Simulation summary

BaSr3Sn4O12 (space group Pm) by DFT (r2SCAN) => enthalpy of formation -2.5 eV per atom
HfZr7 (space group P-6m2, #187) by DFT (r2SCAN) => enthalpy of formation 0.0 eV per atom
Pd3Bi (space group Pmma, #51) by DFT (r2SCAN) => enthalpy of formation -0.2 eV per atom
Be16Si16BiAs31 (space group C2, #5) by HSEsol => enthalpy of formation -0.3 eV per atom
CaMg2P2 (space group P-3m1, #164) by r2SCAN+rVV10 => enthalpy of formation -1.1 eV per atom
Ti5ZnGa3 (space group P63/mcm) by DFT (r2SCAN) => enthalpy of formation -0.5 eV per atom
Pt2InSn2 (space group P63/mmc) by DFT (r2SCAN) => enthalpy of formation -0.6 eV per atom
HgCdTe2 (space group P-4m2) by HSEsol => enthalpy of formation -0.4 eV per atom